DFT results

Formula  Case  Theory  Remark  Bader charge of the attacked La [e]  Bader charge of the leaving O [e]
amorphous La2Si2O7  reaction La-O + H2S → La-SH + H-O of one molecule with one La-O bond, at one 2.64 Å bond picked for a low transition state and for a low product, with the attacked La bonded to 9 O, and the leaving O to 3 La at angles of 95° and 138° to the bond, before the molecule comes  r²SCAN+rVV10  a learned potential made the glass  2.23  -1.31
La₂O₃ in non-crystalline form  reaction La-O + H2O → La-OH + H-O of one molecule with one La-O bond, at one 2.39 Å bond picked for a low product, with the attacked La bonded to 6 O, and the leaving O to 3 La at angles of 105° and 106° to the bond, before the molecule comes  r²SCAN+rVV10  a learned potential made the glass  2.10  -1.36
amorphous LaAlO3  reaction La-O + HBr → La-Br + H-O of one molecule with one La-O bond, at one 2.36 Å bond picked as typical, with the attacked La bonded to 8 O, and the leaving O to 4 La at angles of 106°, 106° and 112° to the bond, before the molecule comes  r²SCAN+rVV10  a learned potential made the glass  2.16  -1.35